{"compound": "PbSnF8", "space_group": "C2/c", "method": "hybrid DFT (HSE06)", "calculated least direct gap [eV]": 3.64}
{"compound": "Li5Co4O9", "space_group": "P-3m1, #164", "method": "r²SCAN+U", "largest atomic moment [μB]": 0.81, "size of the spin polarisation at Fermi level [%]": 76}
{"compound": "PbThF6", "space_group": "P-6, #174", "method": "hybrid DFT (HSE06)", "net moment [μB/atom]": 0.00}
{"compound": "GdAg2Ge2", "space_group": "I4/mmm, #139", "method": "DFT (r2SCAN)", "net moment [μB/atom]": 0.00}
{"compound": "ScCrTcRu", "space_group": "F-43m, #216", "system": "spin-unpolarized", "method": "DFT (r2SCAN)", "shear modulus [GPa]": 87, "Young's modulus [GPa]": 230}
{"compound": "RbMoBr3", "space_group": "C2/c, #15", "method": "r²SCAN+U+rVV10", "volume [Å³/atom]": 33.1}
{"compound": "VCrP", "space_group": "P-62m, #189", "method": "DFT (r2SCAN)", "energy of formation [eV/atom]": -0.64}
{"compound": "CoScF6", "space_group": "C2, #5", "method": "r²SCAN+U", "energy of formation [eV/atom]": -3.19}
{"compound": "Cs2FeF6", "space_group": "I4/mmm, #139", "method": "DFT (PBE)", "density [g/cm³]": 3.80, "cohesive energy [eV/atom]": 3.96}
{"compound": "Sc4Ru7As6", "space_group": "Im-3m, #229", "method": "DFT (r2SCAN)", "calculated band gap [eV]": 0.00}
{"compound": "magnesium indium sulfide", "space_group": "I-4, #82", "method": "DFT (r2SCAN)", "electronic permittivity by r2SCAN": 4.85}
{"compound": "TiTa2V3", "space_group": "R-3m", "method": "DFT (PBE)", "calculated band gap [eV]": 0.00}
{"compound": "Al2Si2O5(OH)4·H2O", "space_group": "P1, #1", "method": "r²SCAN+rVV10", "density [g/cm³]": 2.35, "energy above competing phases [meV/atom]": 23, "cohesive energy [eV/atom]": 5.22}
{"compound": "Cs2ScInBr6", "space_group": "Fm-3m, #225", "method": "r²SCAN+rVV10", "calculated band gap [eV]": 2.24}
{"compound": "thorium pyrophosphate", "space_group": "R-3, #148", "method": "DD-r²SCANH with spin-orbit coupling", "calculated band gap [eV]": 9.80}
{"compound": "CoF3", "space_group": "C2/c", "system": "j: 0.9, bands: r2scan, kelvin: 600", "method": "r²SCAN+DMFT on the frontier bands at 600 K with J = 0.9 eV, paramagnetic", "paramagnet's gap by DMFT on the frontier bands [eV]": 2.3, "paramagnet's lasting local moment along one axis by DMFT on the frontier bands [μB]": 4, "instantaneous local moment along one axis by DMFT on the frontier bands [μB]": 3.98}